DFT results

crystal	space group	theory	result
orthorhombic Ca₂Ni₃Sn₅	Cmc2₁	r2SCAN	density of states at the Fermi level with spin-orbit coupling 0.29 per eV per atom
triclinic Ba₁₀YBi₉O₃₀	P1̄	r2SCAN shifted to the HSE06 gap	calculated excess of the optical onset over the energy gap 0.39 eV; energy at which direct absorption first reaches 10 per micrometre 1.61 eV; direct optical absorption coefficient α at λ = 589 nm 34 per μm; photovoltaic efficiency limit of a 0.5 μm film from direct optical transitions 21.4 %
orthorhombic LaTaPt₂Sn₂	Pmn2₁	r2SCAN	effective mass of electrons 0.79 m_e
CrFe2Ir	I-4m2	r2SCAN	mean Bader charge on chromium atoms 0.78 e; mean Bader charge on iron atoms 0.30 e; mean Bader charge on iridium atoms -1.38 e